First-principles data

reaction of adsorbed ZrCl4 with adsorbed SiI3 to adsorbed ZrCl3 and adsorbed SiClI3 on Si-terminated ZrSi2(021) (axes c < a < b) by r2SCAN+rVV10//rev-vdW-DF2 (remark: this method puts whole depositions too far uphill) → reaction energy (each species adsorbed separately) 1.09 eV
silicon-rich hydrogenated amorphous silicon nitride (SiN:H) with 13% H (modelled as Si52N56H16), reaction Si-Si + H2 → Si-H + H-Si of one molecule with one Si-Si bond, at one 2.37 Å bond picked as typical, with the attacked Si bonded to 1 H, 2 N and 1 Si, and the leaving Si to 2 N and 2 Si at angles of 105°, 115° and 124° to the bond by r2SCAN on r2SCAN+rVV10 geometries (remark: the same calculation in r2SCAN+rVV10 missed its lab check on reaction energies; the glass is a bond-switching model) → reaction energy (from the free gas and the empty glass, negative if favourable) -0.20 eV
NH2/NH-terminated β-Si3N4(0001) (6.0 NH2/nm², 6.0 NH/nm²), etch step (*N)SiF3 + HCl(g) + NH3(g) → *NH + NH3(g) + SiClF3(g) (HCl breaking the last Si-N back bond, with NH3 as the proton's relay; once the site has reacted with 2 HF), 1.50 nm² cell by RPBE//r2SCAN+rVV10 (remark: not checked against measurements) → reaction energy (from the separated reactants to the separated products) -0.73 eV, reaction energy (from the separated reactants to the adsorbed products, before desorption) -0.63 eV, desorption energy of both gaseous products -0.10 eV
surface reaction Ni(PF3)2_ads → Ni(PF3)_ads + PF3_ads on Ni2Al3(10-11), Al termination by RPBE//rev-vdW-DF2 (remark: this method puts whole depositions too far uphill; an adsorbate has partly split) → reaction energy (each species adsorbed separately) -0.28 eV
the reaction Ta(NH2)Cp(CO)3* → Ta(NH2)Cp(CO)2* + CO* on N-terminated ε-TaN(10-11) by RPBE//rev-vdW-DF2 (remark: this method puts whole depositions too far uphill) → reaction energy (each species adsorbed separately) -1.45 eV
amorphous MgSiO3 network, reaction Mg-O + HCl → Mg-Cl + H-O of one molecule with one Mg-O bond, at one 1.92 Å bond picked as typical, with the attacked Mg bonded to 6 O, and the leaving O to 1 Si and 2 Mg at angles of 127° and 128° to the bond by PBE0-D3(BJ) on r2SCAN+rVV10 geometries (remark: the same calculation in r2SCAN+rVV10 missed its lab check on reaction energies; a learned potential made the glass; other bonds change too; the search is unsure in glasses with a metal; the molecule falls apart with no barrier; includes a lasting rearrangement of the glass) → reaction energy (from the free gas and the empty glass, negative if favourable) -0.14 eV
Re(0001) with 3.8 F per nm² on its terrace, etch step *ReF4 + *F → ReF5(g) (the Re is an adatom, and takes F from the terrace), 1.05 nm² cell by rev-vdW-DF2//r2SCAN+rVV10 (remark: not checked against measurements) → reaction energy (to the adsorbed products, before desorption) 0.85 eV, reaction energy (to the adsorbed product in its lowest form found) 0.32 eV
otherwise bare Ge(001)-(2×1), reaction SnH2* → SnH* + H* (decomposition of an adsorbed fragment; the group's H moves to a surface Ge atom that is two bonds from its site) bridging the two atoms of one dimer (Ge and Ge), 2.56 nm² cell by HSE06-D3(BJ)//r2SCAN+rVV10 (remark: not checked against measurements) → reaction energy -1.02 eV